We ran one-shot HSE06 on r²SCAN+rVV10 orbitals and geometries on a free-standing Hf0.5Zr0.5O2 slab (parent phase: non-polar orthorhombic Pbcn, orientation: (101), cation layers: 8) (indexed on a 4.9 × 5.7 × 5.2 Å cell, Hf and Zr in alternate planes, bare) (remark: this method missed its lab check; it may have no barrier to the lower form; only metastable; the k-mesh can miss a band edge) and found that its ionisation energy (from the bulk band edge, face with the higher vacuum level) is 7.96 eV and its ionisation energy (from the bulk band edge, face with the lower vacuum level) is 7.04 eV.

When a free-standing (001) film of 2 cation layers cut from polar orthorhombic (Pca21) ZrO2 (polar axis c, with 1 × (OH⁻ added on the positive face and H⁺ added on the negative face) per 27 Å² cell) is calculated with HSE06 on r²SCAN+rVV10 geometries (remark: not checked against measurements; it may have no barrier to the lower form; sensitive to the arrangement of H; only metastable; the k-mesh can miss a band edge), the ionisation energy (polarization's positive face) is 7.44 eV, the ionisation energy (polarization's negative face) is 7.17 eV, the electron affinity (polarization's positive face) is 2.36 eV, the electron affinity (polarization's negative face) is 2.08 eV and the calculated band gap (counting any surface states) is 5.09 eV.

We ran r²SCAN+rVV10 on a freestanding HfO2 membrane with (011) faces and 8 cation layers, derived from the polar oIII polymorph (Pca2_1) (polar axis c, with 1 HCl taken up on each face per 37 Å² cell) (remark: the same calculation in HSE06 missed its lab check; it may have no barrier to the lower form; sensitive to the arrangement of H; only metastable; the k-mesh can miss a band edge) and found that its ionisation energy (from the bulk band edge, polarization's positive face) is 7.21 eV and its ionisation energy (from the bulk band edge, polarization's negative face) is 9.53 eV.